A copper atom occupying a silver lattice site (next to 8 Ag and 4 Au) in AuAg2 intermetallic (Fddd, orthorhombic) (substitution level 1/16) was studied in PBEsol, where its energy of substitution equals 0.27 eV. Within r2SCAN+SOC, a lead atom occupying an aluminum lattice site (11-fold site) in delta-Pd2Al3 (P-3m1, trigonal) (substitution level 1/27) (remark: doubtful: it includes the strain energy of another functional's geometry) is found to have an energy of substitution of 1.74 eV. A silver atom occupying a silicon lattice site in stannite-type Cu2ZnSiTe4 (substitution level 1/5) was studied in PBEsol, where its energy of substitution equals 0.61 eV. Within vdW-DF3-opt1, a gallium atom occupying a lead lattice site (site 2 of 2) in lithium iridium lead oxide LiIrPb2O6 (R3, rhombohedral) (substitution level 1/8) (remark: doubtful: it includes the strain energy of another functional's geometry) is found to have an energy of substitution of -0.67 eV. A chromium atom occupying a ruthenium lattice site in RuIr3 intermetallic (P6_3/mmc, hexagonal) (substitution level 1/6) was studied in HSE06 (remark: doubtful: it includes the strain energy of another functional's geometry), where its energy of substitution equals 0.17 eV. A palladium atom occupying a platinum lattice site (4-fold site) in Y2Pt3AuAl4 intermetallic (P-4m2, tetragonal) (substitution level 1/12) was studied in HSE06, where its energy of substitution equals 0.33 eV. Within PBEsol, an arsenic atom occupying a germanium lattice site in Y4Ge2N (I4/mmm, tetragonal) (substitution level 1/10) is found to have an energy of substitution of -0.65 eV. Within PET-OMat-S (machine-learned potential), a gallium atom occupying a zinc lattice site (site 1 of 3) in magnesium zinc sulfide MgZn3S4 (Cm, monoclinic) (substitution level 1/12) is found to have an energy of substitution of 1.11 eV. Within TM, a fluorine atom occupying an oxygen lattice site (next to 1 Ir) in barium iridium oxide Ba2IrO4 (I4/mmm, tetragonal) (substitution level 1/20) (remark: doubtful: it includes the strain energy of another functional's geometry) is found to have an energy of substitution of -1.51 eV. Within PET-MAD-S 1.6 (machine-learned potential), Pt substituting for Pd (site 1 of 3) in Sr2Pd4CuSn3 (P-4m2) (1 in 16) is found to have an energy of substitution of -0.20 eV. A rhenium atom occupying a nickel lattice site in zirconium nickel silicide ZrNi2Si2 (I4/mmm, tetragonal) (substitution level 1/10) was studied in PET-OMat-S (machine-learned potential), where its energy of substitution equals 1.43 eV. A silicon atom occupying a germanium lattice site (site 1 of 3) in BaSi2-type BaGe2 (substitution level 1/32) was studied in SevenNet-l3i5 (machine-learned potential), where its energy of substitution equals 0.34 eV. In substituting for Cr in V2CrS6 (P-1) (1 in 4) was studied in LDA (remark: doubtful: it includes the strain energy of another functional's geometry), where its energy of substitution equals 2.54 eV. Within r2SCAN+SOC, a tin atom occupying a vanadium lattice site in V3Cr4 intermetallic (R-3, rhombohedral) (substitution level 1/12) (remark: doubtful: it includes the strain energy of another functional's geometry) is found to have an energy of substitution of 1.42 eV. Within PBEsol, a bismuth atom occupying a cadmium lattice site in cadmium aluminum tin oxide CdAl2SnO6 (P-3m1, trigonal) (substitution level 1/4) is found to have an energy of substitution of -0.96 eV. Fe substituting for Bi in La7Bi2SbN2 (I4/mmm) (1 in 4) was studied in PBEsol, where its energy of substitution equals 4.10 eV. Within r2SCAN, a palladium atom occupying a gold lattice site in TiAu2Cu intermetallic (P4/mmm, tetragonal) (substitution level 1/16) is found to have an energy of substitution of -0.21 eV. Within PBEsol, Si substituting for Ni in hcp Ni (P63/mmc) (1 in 36) is found to have an energy of substitution of -1.91 eV. Sn substituting for Si in SrAuSi (P-6m2) (1 in 8) was studied in PBEsol+SOC (remark: doubtful), where its energy of substitution equals 0.05 eV. Within LDA, a sulfur atom occupying a chlorine lattice site in lithium silver chloride LiAgCl2 (I-42d, tetragonal) (substitution level 1/16) (remark: doubtful: it includes the strain energy of another functional's geometry) is found to have an energy of substitution of 2.19 eV. A niobium atom occupying a molybdenum lattice site (site 1 of 2) in tungsten titanium molybdenum sulfide WTiMo2S8 (P3m1, trigonal) (substitution level 1/6) was studied in r2SCAN-L (remark: doubtful: it includes the strain energy of another functional's geometry), where its energy of substitution equals -0.61 eV. Within r2SCAN+rVV10, Y substituting for Sc in ScInTe3 (Cc) (1 in 6) is found to have an energy of substitution of -0.53 eV. An iron atom occupying a gallium lattice site (site 1 of 4) in In2Ga4As5Sb (Pm, monoclinic) (substitution level 1/8) was studied in PET-OMat-S (machine-learned potential), where its energy of substitution equals 1.59 eV. A hafnium atom occupying a tungsten lattice site in WCrCo2 intermetallic (P4/mmm, tetragonal) (substitution level 1/8) was studied in r2SCAN (remark: doubtful), where its energy of substitution equals -0.05 eV. Within PBEsol, a phosphorus atom occupying a sulfur lattice site (site 2 of 2) in Cd2Zn2S3Se (Amm2, orthorhombic) (substitution level 1/12) is found to have an energy of substitution of 2.26 eV. A mercury atom occupying an indium lattice site in AuAg2In intermetallic (P4/mmm, tetragonal) (substitution level 1/8) was studied in PET-MAD-S 1.6 (machine-learned potential), where its energy of substitution equals 0.34 eV. Within PET-MAD-S 1.6 (machine-learned potential), a zinc atom occupying a copper lattice site (site 2 of 2) in Cu3SbTe4 (I-42m, tetragonal) (substitution level 1/12) is found to have an energy of substitution of -0.62 eV. Within PBEsol, Te substituting for Se in Cu2InSeS2 (Cc) (1 in 6) is found to have an energy of substitution of 0.42 eV. Within r2SCAN+rVV10, an antimony atom occupying a silicon lattice site (site 1 of 2) in LaYSiO5 (Pc, monoclinic) (substitution level 1/4) is found to have an energy of substitution of 7.01 eV. Within rev-vdW-DF2, an antimony atom occupying a tin lattice site (next to 2 S and 4 Se) in HfSnSSe3 (P2/m, monoclinic) (substitution level 1/4) is found to have an energy of substitution of 0.38 eV. A lead atom occupying a gallium lattice site in indium gallium aluminum arsenide InGa2AlAs4 (I-42m, tetragonal) (substitution level 1/10) was studied in r2SCAN, where its energy of substitution equals 1.69 eV. A germanium atom occupying a silicon lattice site in iron aluminum silicide FeAl6Si2 (P-62m, hexagonal) (substitution level 1/6) was studied in HSE06 (remark: doubtful: it includes the strain energy of another functional's geometry), where its energy of substitution equals -0.07 eV.